Simulation summary

[r2SCAN+rVV10] amorphous hydrogenated silicon carbide (a-SiC:H) containing 42 at.% hydrogen (Si40C44H60 model), reaction Si-CH3 + NH3 → Si-NH2 + CH4 of one molecule with one Si-CH3 bond, at one 1.89 Å bond picked as typical, with the attacked Si bonded to 4 C, and the leaving C to 3 H and 1 Si at angles of 111°, 111° and 112° to the bond, in the product (remark: the glass is a bond-switching model): distance from the attacked Si to the molecule's N = 1.74 Å
[r2SCAN+rVV10] fluorinated silicate glass (SiOF) containing 7 at.% F (Si36F8O68 cell), reaction Si-F + NH3 → Si-NH2 + HF of one molecule with one Si-F bond, at one 1.58 Å bond picked for a low transition state, with the attacked Si bonded to F at 1.58, O at 1.60, O at 1.61 and O at 1.62 Å, and the leaving F to Si at 1.58 Å, the 1st of 2 such, in the product (remark: the glass is a bond-switching model): distance from the attacked Si to the molecule's N = 1.69 Å